Simulation summary

r²SCAN+rVV10 predicts that CsK2CdBr5 (space group I4/mcm) has an electron effective mass m_n* (density of states) of 0.48 m_0, an effective density of states at the conduction band edge at 300 K of 8.2e+18 cm^-3, a splitting between the lowest and second-lowest conduction bands of 0.97 eV, a hole mass of 3.7 m_0, a hole DOS mass m_dh of 3.0 m_0 and a hole effective density of states (Nv) at 300 K of 1.3e+20 cm^-3.

r2SCAN gives Mn2Ba2S5 (space group #12) an electron effective mass m_n* (density of states) of 4.0 m_0, an effective density of states at the conduction band edge at 300 K of 2e+20 cm^-3, a separation between the lowest conduction band and the next one of the same spin of 0.16 eV, a hole mass of 0.63 m_0, a hole DOS mass m_dh of 2.0 m_0 and a hole effective density of states (Nv) at 300 K of 6.9e+19 cm^-3.

r2SCAN predicts that RuAlCa2O6 (space group #123) has an electron effective mass m_n* (density of states) of 7.7 m_0, an effective density of states at the conduction band edge at 300 K of 5.4e+20 cm^-3, a separation between the lowest conduction band and the next one of the same spin of 0.00 eV, a hole mass of 1.3 m_0, a hole DOS mass m_dh of 6.9 m_0 and a hole effective density of states (Nv) at 300 K of 4.6e+20 cm^-3.

r²SCAN+rVV10 gives Cu2SrRb3Cl9 (space group #164) an electron effective mass m_n* (density of states) of 3.8 m_0, an effective density of states at the conduction band edge at 300 K of 1.9e+20 cm^-3, a separation between the lowest conduction band and the next one of the same spin of 0.00 eV, a hole mass of 2.6 m_0, a hole DOS mass m_dh of 4.2 m_0 and a hole effective density of states (Nv) at 300 K of 2.1e+20 cm^-3.